Relaxed structures from a DFT study of the gas-phase protolysis Ga(C2H5)3 + CH3SH → Ga(C2H5)2(CH3S) + C2H6

They can include metastable forms and fragments. Learned potentials proposed many of the starting structures.

A free molecule (5 C, 1 Ga, 13 H and 1 S atoms, singlet), relaxed in ωB97X-D3(BJ):
20
pbc="F F F"
Ga -0.018 -0.18 0.082
C -0.032 1.764 -0.224
H 0.54 2.242 0.592
H -1.068 2.125 -0.098
C 0.526 2.176 -1.591
H 0.512 3.27 -1.736
H -0.053 1.731 -2.417
H 1.57 1.844 -1.72
C 0.657 -1.556 -1.148
H 0.115 -1.448 -2.105
H 1.708 -1.311 -1.386
C 0.538 -2.987 -0.613
H -0.51 -3.25 -0.396
H 1.096 -3.113 0.329
H 0.925 -3.733 -1.328
C -1.336 0.606 2.804
H -1.725 0.343 3.797
H -0.489 1.293 2.934
H -2.13 1.115 2.242
S -0.826 -0.932 1.984

The reactants' complex (7 C, 1 Ga, 19 H and 1 S atoms, singlet), relaxed in ωB97X-D3(BJ):
28
pbc="F F F"
Ga 0.188 -0.034 -0.656
C 0.723 -1.94 -0.398
H -0.146 -2.544 -0.081
H 0.981 -2.328 -1.4
C 1.902 -2.165 0.555
H 1.679 -1.812 1.578
H 2.189 -3.227 0.643
H 2.796 -1.612 0.225
C -1.426 0.339 -1.765
H -2.181 -0.456 -1.628
H -1.115 0.257 -2.823
C -2.047 1.719 -1.522
H -2.909 1.927 -2.18
H -1.312 2.525 -1.683
H -2.406 1.835 -0.483
C 1.606 1.362 -0.526
H 1.225 2.313 -0.935
H 2.424 1.054 -1.203
C 2.173 1.595 0.881
H 1.405 1.988 1.569
H 2.56 0.664 1.327
H 3.002 2.324 0.89
C -2.338 -0.773 1.451
H -2.791 -0.977 2.429
H -3.07 -0.264 0.811
H -2.023 -1.703 0.962
S -0.949 0.362 1.62
H -0.139 -0.429 2.341
